We ran hybrid DFT (HSE06) on Bi replacing Si in sinoite (N2OSi2) (charge 0, spin 1/2, about C1 symmetry, nucleus: O with 1 Si at 1.63 Å and 1 Bi at 2.10 Å, with the most spin) (remark: the sign means little, as η is near 1) and found that its ¹⁷O quadrupolar coupling constant CQ is 4.42 MHz and its EFG asymmetry parameter η is 0.92.
We ran rev-vdW-DF2 on [CH3][N]1[Si]2[N]([CH3])[C]12[CH3]* → cyclo[C(CH3)(NCH3)N(CH3)Si]* over Ni(111) (remark: this method missed its lab check; further bonds break past the saddle; the top lies below the separated reactants or products) and found that its activation energy from the adsorbed reactant is 0.59 eV.
We ran HSE06 + transition-state theory with r2SCAN prefactors on H at an interstitial site in amorphous In-Ga-Zn oxide (In:Ga:Zn = 1:4:1 at. ratio) (mean over sites) (remark: a learned potential made the glass; not checked against measurements; in r2SCAN it would probably ionise first at some sites) and found that its log10(rate/s⁻¹) at T = 100 °C, metal-bound H hopping to another metal by the lowest-barrier path, charge -1 is 0.9.
When a single Zn adatom on Si(111) passivated by one CH3 per top-layer Si atom (unreacted with the surface) is calculated with r2SCAN+rVV10 (remark: this method missed its lab check), the energy gain on adsorption of an isolated atom, E(slab) + E(free atom) − E(adatom/slab) is 0.11 eV.